## monoclinic Nb5W in C2/m
AM05 results
calculated E_gap: 0.00 eV

## tetragonal ordered K0.5Rb0.5SrBi in P4mm
HSE06 hybrid DFT results
largest normal-mode wavenumber at the simulation cell's Brillouin-zone center: 145.5 cm⁻¹
mixing energy relative to RbSrBi and KSrBi in the P4/nmm structure: 1.134 meV per atom

## tetragonal CaGeTe2 in P4/mmm
PET-MAD-S 1.6 (machine-learned potential) results
Voigt–Reuss–Hill shear modulus: 29.28 GPa
VRH Young's modulus: 72.05 GPa
elastic stiffness coefficient c11: 83.16 GPa
elastic stiffness coefficient c12: 41.50 GPa
elastic stiffness coefficient c13: 7.41 GPa
elastic stiffness coefficient c33: 122.2 GPa

## tetragonal NiAl4Si in P4/mmm, constrained to the PtAl4Si lattice
AM05 results
density of electronic states g(E) within roughly 0.2 eV on either side of the Fermi level: 0.347 states/eV per atom

## CsMg4PAs2 in P4/mmm, at 1.5 GPa
vdW-DF-cx results
lowest ω_opt(Γ) (< 0 if imaginary): 63.18 cm⁻¹

## CaIn2Se4 in I422
r2SCAN meta-GGA results
crystal density: 4.962 g cm⁻³
mean nearest-neighbour distance: 2.699 angstrom
unit-cell edge length a: 7.657 angstrom
lattice parameter c: 6.685 angstrom
⟨d_NN⟩ (In site, 4-fold coordination): 2.606 angstrom

## orthorhombic ordered Cs0.75K0.25H in Cmmm
OFR2 results
effective mass of electrons: 0.50 m0

## hexagonal ordered Ru2CS0.5Se0.5 in P-6m2
MACE-MPA-0 (machine-learned potential) results
cell volume per atom: 13.1 Å3/atom